First-principles data

At the LAK level, NaTl3Br4 (Cmmm, no. 65) (+3% uniaxial strain along [010], other dimensions held) shows a calculated Eg (direct) of 2.586 eV. According to PBEsol, BaSn3Te4 (Cmmm, no. 65) (remark: doubtful: the gap is so narrow that the bands may be inverted) has an effective mass of electrons of 0.10 mₑ. At the HSE06 level, KRbI2O6 (Pm, no. 6) (remark: without LO-TO splitting) shows an ω_max(Γ) of 833 cm^-1. According to PBEsol, ZrSiC2 (Cm, no. 8) has a bulk elastic modulus of 179 GPa.